{"formula": "LaPd2Zn2", "sg": "Fmmm, No. 69", "xc": "r2SCAN", "calculated VBM–CBM gap [eV]": 0.00}
{"formula": "FePtNi", "case": "(100)-oriented slab, thickness t ≈ 8 Å (ordered-cell indices), Mn substitution at the outermost Fe sites", "xc": "r2SCAN", "calculated VBM–CBM gap [eV]": 0.00}
{"formula": "K2CeAg2S4", "sg": "C2/m, No. 12", "xc": "HSE06", "calculated VBM–CBM gap [eV]": 1.42}
{"formula": "SrMnSi", "case": "(100) film, about 10 Å thick (on the ordered crystal's own axes), with Ca for the outermost Sr", "xc": "HSE06", "calculated VBM–CBM gap [eV]": 0.00}